formula  space group  theory  calculated band gap [eV]  experiment
LiBiO3  R-3  HSE06@PBE  2.5  LiBiO3 (Pccn): optical gap 1.8 eV (diffuse reflectance)